elementary step CH2NH* + * → CHNH* + H* on Al3Ta(110) with Al termination by optB88-vdW//rev-vdW-DF2 (remark: not checked against measurements) => energy change of the surface reaction, each species adsorbed on its own 0.61 eV
gas-phase ion-pair formation e⁻ + SrCp → Sr⁺ + Cp⁻ + e⁻ by r2SCAN-D4//ωB97X-D3(BJ) (remark: not checked against measurements) => 0 K thermochemical limit for the reaction 6.94 eV
vacant O site in amorphous Ga–Zn oxide (Ga:Zn = 5:1), number of atoms: 174, sample index: 6 by DD-PBE0 + transition-state theory with r2SCAN prefactors (remark: a learned potential made the glass; not checked against measurements) => defect diffusivity at 100 °C in charge state +2, as log10(D in cm²/s) -26.6, defect diffusivity at 200 °C in charge state +2, as log10(D in cm²/s) -20.9, defect diffusivity at 300 °C in charge state +2, as log10(D in cm²/s) -17.3, defect diffusivity at 400 °C in charge state +2, as log10(D in cm²/s) -14.7
W at the coincidence interface of Cu(111) with β-Si3N4(0001), one solute atom per 0.50 nm², matched at 9:1 surface cells, rotated by 0°, Si3N4 strained by -0.3% and -0.3% by RPBE (remark: not checked against measurements; an idealized interface, with no sites tried inside the Si3N4) => impurity segregation energy from substitutional solution in bulk copper, energetically most favourable site (negative if bound) -0.67 eV
wurtzite AlN with Mg on 25% of the cation sites and Zr on 25% of the cation sites, with the dopants filling adjacent basal planes in turn, stress-free, Al24Mg12Zr12N48 cell, single domain by r²SCAN (remark: the same calculation in r2SCAN+rVV10 missed its lab check) => piezoelectric coefficient d33 10.7 pm/V, piezoelectric coefficient d31 -4.5 pm/V, piezoelectric coefficient d15 -7.1 pm/V, thin-film piezoelectric coefficient d33,f along c, substrate-clamped 6.23 pm/V
amorphous mixed oxide of indium, gallium and zinc in the atomic proportions 3:1:2, Zn atom (bonded to 5 O at 1.95 to 2.22 Å), pristine, quenched model 6 by LAK on r2SCAN geometries (remark: such values missed their lab check; a learned potential made the glass) => ⁶⁷Zn quadrupolar coupling constant C_Q -16.6 MHz
freestanding (001)-oriented monoclinic Hf0.5Zr0.5O2 (P21/c) thin film with a thickness of 6 cation layers, alternating planes of hafnium and zirconium, oxygen atoms added as peroxide, 2 on each face per 27 Å² cell by r2SCAN+rVV10 (remark: not checked against measurements) => mean bond length of peroxide O bound to 2 cations (at the face with the higher vacuum level) 2.14 Å, mean Bader charge of peroxide O bound to 2 cations (at the face with the higher vacuum level) -0.69 e
reaction hfac* + O* → CF3C(O)CC(CF3)O* + OH* on Cu(111), hfac: hexafluoroacetylacetonate by rev-vdW-DF2 (remark: this method missed its lab check) => activation energy relative to the separately adsorbed reactants 0.71 eV